Calculated properties

compound; space group; system; functional; remark; result
BeCdHgTe3; Cm; (010) surface, 4.3 Å film; HSE06; -; "mean distance to the nearest neighbour 2.498 Å; distance between the film's outermost nuclei 2.636 Å; shortest distance between two atoms 2.347 Å"
paraguanajuatite (bismuth selenide); -; germanium substitutional on bismuth (Ge_Bi), 1 in 14; r2SCAN+D3(BJ); -; "lattice constant a 4.120 Å; lattice constant c 29.21 Å; mean distance from the doped site to its 6 nearest neighbours 2.868 Å; change in volume per atom -1.734 %"
LaAgCuZn3; P-6m2; neutral Zn vacancy, 36-atom cell, from the pure elements; optB88-vdW; doubtful: it includes the strain energy of another functional's geometry; formation energy 1.01 eV
ordered HfS1.6Se0.4; -; 2D sheet; r2SCAN; -; ionization potential 6.44 eV
Li2EuGeS4; I-42m; -; PET-OMat-S (machine-learned potential); -; volume 20.8 Å³/atom
ordered Cd0.2Hg0.2Mg0.1Zn0.5Se; Pm; -; PBEsol; -; "median energy of the optical transitions 4.548 eV; energy of mixing from CdHgZn3Se5 and CdHgMg3Se5 in the R3m structure 3.576 meV/atom"
MgIn8; I4/mmm; -; PBEsol; doubtful; density of states within about 0.4 eV of the Fermi level 0.464 states/eV per atom
gamma-tellurium dioxide; -; (100) surface, 4.3 Å film; HSE06; -; surface energy 0.11 J/m2
ordered In0.4Al0.6P0.4Sb0.6; Cm; neutral oxygen interstitial (O_i), 30-atom cell; HSE12; -; "computed widest gap near the Fermi level 0.752 eV; computed gap between filled and empty levels 0.752 eV"
Ca4Mg; P-42_1c; (110) surface, 9.9 Å film; vdW-DF2; doubtful; density of states within about 0.2 eV of the Fermi level 1.152 states/eV per atom
CSi7; C2/m; -; PBEsol; doubtful: a label or description may not fit the structure that was computed; formation energy 0.81 eV/atom
UCuO4; P2_1/c; -; PBEsol; -; volume 12.9 Å³/atom